elemental silicon (space group Fd-3m), substitutional In on the Si site at the (111) intrinsic stacking fault, charge state 0, carrier included as in heavily doped material, relative to the bulk site by r2SCAN (VASP) (remark: not checked against measurements) → site energy (0.4 Å from the fault's middle, in hexagonal stacking) -0.194 eV, site energy (2.8 Å from the fault's middle, in hexagonal stacking) -0.128 eV, site energy (3.6 Å from the fault's middle, in cubic stacking) -0.097 eV, site energy (5.9 Å from the fault's middle, in cubic stacking) -0.016 eV, site energy (9.8 Å from the fault's middle, in cubic stacking) -0.006 eV
GaAs (space group F-43m), N on As's site at the extrinsic stacking fault on (111), charge 0, relative to its site in the bulk by r2SCAN (VASP) (remark: not checked against measurements) → site energy (1.2 Å from the fault's middle towards the cation face, in cubic stacking) 0.020 eV, site energy (2.0 Å from the fault's middle towards the anion face, in hexagonal stacking) 0.014 eV, site energy (4.5 Å from the fault's middle towards the cation face, in hexagonal stacking) 0.016 eV, site energy (5.3 Å from the fault's middle towards the anion face, in cubic stacking) 0.011 eV, site energy (8.6 Å from the fault's middle towards the anion face, in cubic stacking) -0.002 eV